La2Pt4GaAs3 (space group P-4m2, tetragonal) by HSE06 hybrid DFT → computed energy band gap 0.00 eV
Tl3TmY2S6 (space group C2/m, monoclinic) by HSE06 hybrid DFT (remark: 4f levels left out) → computed energy band gap 1.98 eV
Na3AcS3 (space group R-3, rhombohedral) by r2SCAN+rVV10 → computed energy band gap 3.48 eV
Y3WC3 (space group Cmcm) by r2SCAN meta-GGA → computed energy band gap 0.00 eV
La2MnInSe5 (space group Cmc21, orthorhombic) by HSE06 hybrid DFT → computed energy band gap 0.05 eV
Zr6NiIr5 (space group Immm, orthorhombic) by r2SCAN meta-GGA → computed energy band gap 0.00 eV
SrRu2Sb2 (space group I4/mmm, tetragonal) by HSE06 hybrid DFT → computed energy band gap 0.00 eV
Zn3In2O6 (space group R3m, rhombohedral) by HSE06 hybrid DFT → computed energy band gap 2.23 eV; vs measured: Zn3In2O6 (lamellar, wurtzite-type ZnO slabs interspersed with InO3 lamella, R-3m): band gap = 2.6 eV
Rb2PdSb2 (space group Cmcm, orthorhombic) by HSE06 hybrid DFT → computed energy band gap 1.27 eV
RbAlTi2O6 (space group C2/c, monoclinic) by HSE06 hybrid DFT → computed energy band gap 4.86 eV
C4H10BaN8O6 (space group P-1, triclinic) by HSE06 hybrid DFT → computed energy band gap 3.14 eV
CaAgPaS4 (space group Imma, orthorhombic) by HSE06 hybrid DFT → computed energy band gap 2.73 eV